Simulation summary

Formula; Space group; System; Theory; Remark; Result
MgGa2SnAs4; I-42m; Cr-for-Sn substitution, growth conditions giving the lowest defect formation energy; r2SCAN+rVV10 with HSE06 band edges; further charges may be stable; "charge-state +1 formation energy (EF at the VB maximum) 2.11 eV; charge-state 0 formation energy (EF at the VB maximum) 1.70 eV; charge-state -1 formation energy (EF at the VB maximum) 2.23 eV; charge-state -2 formation energy (EF at the VB maximum) 3.63 eV"
cubic GaV4S8; -; -; r²SCAN; -; formation energy per atom -1.1 eV per atom